NiCo2Si6 (P-3m1), (11-20) surface, 5.6 Å film / DFT-PBEsol / density of states N(E) averaged over approximately E_F ± 0.2 eV: 0.531 states/eV per atom
Ta₂NbVO₁₀ (Pm, no. 6) / DFT-HSE06 (remark: doubtful: it includes the strain energy of another functional's geometry) / E_mix (ref. TaNbO₅ and TaVO₅, both P2/m): 17.72 meV per atom
ZnSiPAs (R3m, no. 160), (11-20) facet, 7.8 Å thick film / SevenNet-l3i5 (machine-learned potential) / surface energy per unit area: 0.36 J/m2
NbMoSe₄ (P-6m2, no. 187), neutral O interstitial, calculated in a cell of 24 atoms / PBE+D3(BJ) / greatest distance moved by any host atom: 0.479 Å
TaNb3N4 (C2), neutral Ta vacancy, 32-atom cell / DFT-PBEsol / density of states N(E) averaged over approximately E_F ± 0.4 eV: 0.223 states/eV per atom
TaHfSe₄ (P-6m2, no. 187), I substituting for Se (next to 3 Hf), 1-in-16 replacement / r²SCAN+rVV10 (remark: doubtful: it includes the strain energy of another functional's geometry) / ΔE_sub: 0.05 eV
HfSnO₄ (P2₁/c, no. 14), (001) facet, 8.1 Å thick film / DFT-PBEsol (remark: doubtful: it includes the strain energy of another functional's geometry) / surface energy per unit area: 1.54 J/m2
HfTiTe4 (P-3m1), neutral Hf vacancy, 24-atom cell, from the pure elements / MACE-MPA-0 (machine-learned potential) (remark: doubtful: it includes the strain energy of another functional's geometry) / E_f: 3.56 eV